{"compound": "Hf3In2PdPt2Zn", "system": "(010)-cut slab, thickness ≈ 13 Å, indexed as {10-10} in the underlying hexagonal cell, Al substituted for the outermost In", "method": "r²SCAN", "near-Fermi-level density of states (DOS, window half-width ≈ 0.2 eV) [states/eV per atom]": 0.580}
{"compound": "TaNb4Fe", "space_group": "C2/m", "method": "r²SCAN", "magnetization M [Bohr magnetons per atom]": 0.1}
{"compound": "Hf2CoAl8", "space_group": "P4/mmm", "system": "neutral Al vacancy (site 3 of 3), 33-atom cell, from the pure elements", "method": "r2SCAN+SOC", "remark": "doubtful: it includes the strain energy of another functional's geometry", "formation enthalpy [eV]": 2.0}
{"compound": "As2Ga4NP", "space_group": "I-42m, No. 121", "system": "germanium substitutional on gallium (Ge_Ga), 1 out of 16", "method": "PBEsol+D3(BJ)", "calculated electronic gap between occupied and empty levels [eV]": 0.000}